r2SCAN run on Tl-doped 3C-SiC (F-43m) with 3.12% of the Si sites substituted (1.5×10²¹ cm⁻³), periodic array of neutral dopants, at the undoped r2SCAN lattice, no spin-orbit coupling (remark: not checked against measurements; its carriers are neither clearly free nor bound) finished: ΔE_CBM (doped minus undoped, host cores aligned) = 0.162 eV, conduction-band-edge spectral weight after doping = 93 %, thallium character of the conduction band edge = 3.2 %, conduction-band-edge spin splitting ΔEc (minority − majority) = 0.010 eV
r2SCAN run on mercury-doped P6₃mc GaN with 1.39% substitution on the gallium sublattice (6.1×10²⁰ dopant atoms/cm³), periodic array of neutral dopants, at the undoped r2SCAN lattice, no spin-orbit coupling (remark: not checked against measurements; its carriers are neither clearly free nor bound) finished: ΔE_CBM (doped minus undoped, host cores aligned) = -0.012 eV, conduction-band-edge spectral weight after doping = 99 %, mercury character of the conduction band edge = 1.2 %, conduction-band-edge spin splitting ΔEc (minority − majority) = 0.016 eV
r2SCAN run on AlAs (F-43m) with Si on 1.56% of the As sites (3.4×10²⁰ cm⁻³), periodic array of neutral dopants, at the undoped r2SCAN lattice, no spin-orbit coupling (remark: not checked against measurements; its carriers are neither clearly free nor bound) finished: ΔE_CBM (doped minus undoped, host cores aligned) = 0.019 eV, conduction-band-edge spectral weight after doping = 100 %, silicon character of the conduction band edge = 0.4 %
HSE06 on r2SCAN+rVV10 geometries run on V-doped 2H-WSe₂ (P63/mmc, 12.5% of W sites substituted, 2.0×10²¹ cm⁻³), bulk layered crystal, periodic array of neutral dopants, at the undoped r2SCAN+rVV10 lattice, no spin-orbit coupling (remark: not checked against measurements) finished: ΔE_CBM (doped minus undoped, host cores aligned) = 0.083 eV, conduction-band-edge spectral weight after doping = 94 %, vanadium character of the conduction band edge = 14 %, conduction-band-edge spin splitting ΔEc (minority − majority) = 0.164 eV
LAK on r2SCAN geometries run on c-Si (Fd-3m) at a substitutional Mn doping level of 3.9×10²⁰ cm⁻³ (atomic fraction 0.781%), periodic array of neutral dopants, at the undoped r2SCAN lattice, no spin-orbit coupling (remark: not checked against measurements) finished: ΔE_CBM (doped minus undoped, host cores aligned) = 0.021 eV, conduction-band-edge spectral weight after doping = 93 %, manganese character of the conduction band edge = 6.3 %, conduction-band-edge spin splitting ΔEc (minority − majority) = -0.049 eV
r2SCAN on r2SCAN+rVV10 geometries run on HfS₂:As (space group P-3m1) with As substituting 5.56% of S, [As_S] = 1.7×10²¹ cm⁻³, bulk layered crystal, periodic array of neutral dopants, at the undoped r2SCAN+rVV10 lattice, no spin-orbit coupling (remark: not checked against measurements; its carriers are neither clearly free nor bound) finished: ΔE_CBM (doped minus undoped, host cores aligned) = 0.053 eV, conduction-band-edge spectral weight after doping = 99 %, arsenic character of the conduction band edge = 1.3 %
TASK on r2SCAN+rVV10 geometries run on 2H-phase MoSe₂ (P63/mmc) with 4.17% Mn-for-Mo substitution (dopant concentration 6.7×10²⁰ cm⁻³), bulk layered crystal, periodic array of neutral dopants, at the undoped r2SCAN+rVV10 lattice, site symmetry mm2, no spin-orbit coupling (remark: not checked against measurements; another form is close in energy, and other methods may prefer it) finished: ΔE_CBM (doped minus undoped, host cores aligned) = 0.015 eV, conduction-band-edge spectral weight after doping = 76 %, manganese character of the conduction band edge = 0.3 %, conduction-band-edge spin splitting ΔEc (minority − majority) = -0.091 eV